Computed values

Within ωB97X-D3(BJ), gaseous Cu(nacnac)(PF3)⁺ (doublet, cation of: (N,N'-dimethyl-2,4-pentanediiminato)(trifluorophosphine)copper) is found to have a center–ligand internuclear distance R(Cu–N) of 1.990 Å, a Cu–P separation of 2.151 Å, a nitrogen–copper–nitrogen angle of 99 °, a minimum N-Cu-P angle of 130 ° and a largest nitrogen–copper–phosphorus bond angle of 131 °.